Calculations on a surface Si atom (bonded to H and 3 Si; 1.1 Å below the adsorbate-free surface's top heavy atom) beside reacted HBr (split into Br (on Si) and H (on Si)) on (2×2) adatom and rest-atom reconstruction of bare Si(111) (at a coverage of 0.65/nm²) with HSE06 ΔSCF on r²SCAN+rVV10 geometries (remark: its lab check passed, but had no case like this; the real surface's full reconstruction is left out; other products may be lower) yield a Si 2p3/2 binding energy (referenced to the vacuum level of the adsorbate-free surface, calibrated to one measured line) of 104.32 eV and a Si 2p3/2 CLS relative to the substrate component of 0.22 eV. With HSE06 ΔSCF on r²SCAN+rVV10 geometries, we obtain for a surface Si atom (bonded to H, Si and Ge, and to F of the adsorbate; level with the adsorbate-free surface's top heavy atom) beside reacted SF4 (split into F3S (on Ge) and F (on Si)) on dimerized (100) surface of Si$_{0.5}$Ge$_{0.5}$ with (2×1) periodicity and one hydrogen atom adsorbed on each dimer atom (at a coverage of 0.82/nm²) (remark: its lab check passed, but had no case like this; one random arrangement of the alloy; other products may be lower) a Si 2p3/2 binding energy (referenced to the vacuum level of the adsorbate-free surface, calibrated to one measured line) of 105.27 eV and a Si 2p3/2 CLS relative to the substrate component of 1.27 eV. With r²SCAN ΔSCF on r²SCAN+rVV10 geometries, we obtain for a surface Si atom (bonded to 4 O, and to C of the adsorbate; 1.4 Å below the adsorbate-free surface's top heavy atom) beside intact adsorbed HfCp2Me2 on dried amorphous SiO2, with strained, exposed Si and 1.4 free OH per nm² (coverage 0.69 per nm²) (remark: its lab check passed, but had no case like this; one small patch, and a learned potential made the glass; the surface is metastable, as it has a lower form; partly dissociated, with a bond stretched by over 18%; at best metastable, as a reacted form is lower) a Si 2p3/2 binding energy (referenced to the vacuum level of the adsorbate-free surface, calibrated to one measured line) of 108.53 eV, a Si 2p3/2 CLS relative to the substrate component of -0.28 eV, a Si 2p3/2 CLS in the initial-state approximation, relative to the substrate peak of 0.25 eV and a final-state component of the Si 2p3/2 CLS (referenced to the substrate line) of -0.53 eV. With HSE06 ΔSCF on r²SCAN+rVV10 geometries, we obtain for a Si atom (bonded to 4 F, and to O of the surface) of intact adsorbed SiF4 on fluorinated monoclinic HfO2(001), with 7.6 bridging F per nm² (coverage 0.95 per nm²) (remark: its lab check passed, but had no case like this; one of several forms of this termination; the surface is metastable, as it has a lower form; at best metastable, as a reacted form is lower) a Si 2p3/2 binding energy (referenced to the vacuum level of the adsorbate-free surface, calibrated to one measured line) of 109.93 eV. With PBEsol ΔSCF on r²SCAN+rVV10 geometries, we obtain for a surface Si atom (bonded to 3 N, and to C of the adsorbate; 0.3 Å below the adsorbate-free surface's top heavy atom) beside reacted Mo(CO)6 (split into C5MoO5 (on N and Si) and CO (on N and Si)) on clean β-Si$_{3}$N$_{4}$(0001) slab (at a coverage of 0.67/nm²) (remark: its lab check passed, but had no case like this; the surface is metastable, as it has a lower form; other products may be lower) a Si 2p3/2 binding energy (referenced to the vacuum level of the adsorbate-free surface, calibrated to one measured line) of 107.04 eV and a Si 2p3/2 CLS relative to the substrate component of 0.31 eV. Calculations on a Si atom (in Cl5Si2; bonded to 3 Cl and Si) of the adsorbed product of the step Ge-H* + Si2Cl6 → Ge-Si(SiCl3)Cl2* + HCl (SiCl3 = trichlorosilyl) on H-terminated Ge(100)-(2×1) (one H per dimer atom) (at a coverage of 0.78/nm²) with PBEsol ΔSCF on r²SCAN+rVV10 geometries (remark: its lab check passed, but had no case like this; the product may have lower forms) yield a Si 2p3/2 binding energy (referenced to the vacuum level of the adsorbate-free surface, calibrated to one measured line) of 107.23 eV. With PBEsol ΔSCF on r²SCAN+rVV10 geometries, we obtain for a surface Si atom (bonded to 3 C, and to Cl of the adsorbate; 0.1 Å below the adsorbate-free surface's top heavy atom) beside reacted SiMe3Cl (split into C2H6ClSi (on C and Si) and CH3 (on Si)) on bare 4H-SiC(11-20) (coverage 0.93 per nm²) (remark: its lab check passed, but had no case like this; other products may be lower) a Si 2p3/2 binding energy (referenced to the vacuum level of the adsorbate-free surface, calibrated to one measured line) of 105.84 eV and a Si 2p3/2 CLS relative to the substrate component of 0.28 eV. With r²SCAN ΔSCF on r²SCAN+rVV10 geometries, we obtain for a surface Si atom (bonded to 3 Ni and Si, and to Si of the adsorbate; 0.5 Å above the adsorbate-free surface's top heavy atom) beside intact adsorbed SiH2 on bare NiSi(010), in the setting Pnma, whose b is the shortest axis (coverage 0.89 per nm²) (remark: its lab check passed, but had no case like this; the thin slab distorts; the surface is metastable, as it has a lower form; at best metastable, as a reacted form is lower; a bond of the surface opens) a binding energy of the Si 2p3/2 photoemission line (zero at the Fermi level, calibrated using one measured line) of 99.13 eV, a Si 2p3/2 CLS relative to the substrate component of -0.44 eV, a Si 2p3/2 CLS in the initial-state approximation, relative to the substrate peak of -0.29 eV and a final-state component of the Si 2p3/2 CLS (referenced to the substrate line) of -0.15 eV. With PBEsol ΔSCF on r²SCAN+rVV10 geometries, we obtain for a surface Si atom (bonded to Si and 4 Ti, and to Sn of the adsorbate; level with the adsorbate-free surface's top heavy atom; one of 2 alike) beside reacted SnCl4 (split into Cl2Sn (on Si and Ti) and 2 × Cl (on Ti)) on clean C54-TiSi$_{2}$(001) (at a coverage of 0.64/nm²) (remark: its lab check passed, but had no case like this; the thin slab distorts; the surface is metastable, as it has a lower form; other products may be lower) a binding energy of the Si 2p3/2 photoemission line (zero at the Fermi level, calibrated using one measured line) of 99.41 eV and a Si 2p3/2 CLS relative to the substrate component of 0.25 eV. Calculations on a Si atom (in Cl3Si; bonded to 3 Cl) of the adsorbed product of the step SiCl3* → SiCl2* + Cl* (earlier: Si2Cl6 dissociates at its bond to SiCl3; SiCl3 = trichlorosilyl) on clean (0001)-oriented α-Al$_{2}$O$_{3}$ surface (at a coverage of 0.73/nm²) with PBEsol ΔSCF on r²SCAN+rVV10 geometries (remark: its lab check passed, but had no case like this; the product may have lower forms) yield a Si 2p3/2 binding energy (referenced to the vacuum level of the adsorbate-free surface, calibrated to one measured line) of 107.15 eV. With r²SCAN ΔSCF on r²SCAN+rVV10 geometries, we obtain for a Si atom (bonded to 4 O) of intact adsorbed Si(OEt)4 on pristine GaAs (110) facet (at a coverage of 0.74/nm²) (remark: its lab check passed, but had no case like this) a Si 2p3/2 binding energy (referenced to the vacuum level of the adsorbate-free surface, calibrated to one measured line) of 108.32 eV. Calculations on a surface Si atom (bonded to 3 Co, and to N of the adsorbate; 0.1 Å above the adsorbate-free surface's top heavy atom) beside intact adsorbed SiH3(NMe2) on clean Si-Co-Si trilayer-terminated CoSi$_{2}$(111) (at a coverage of 0.91/nm²) with PBEsol ΔSCF on r²SCAN+rVV10 geometries (remark: its lab check passed, but had no case like this; at best metastable, as a reacted form is lower) yield a binding energy of the Si 2p3/2 photoemission line (zero at the Fermi level, calibrated using one measured line) of 99.58 eV and a Si 2p3/2 CLS relative to the substrate component of 0.01 eV.